formula	system	method	remark	shortest bond from adsorbate Ti to surface Mo [Å]
TiCl₄/β-Mo₂N(001) adsorption system, bare surface	intact molecule, surface coverage 0.69 nm^-2	rev-vdW-DF2	the surface is metastable, as it has a lower form	2.85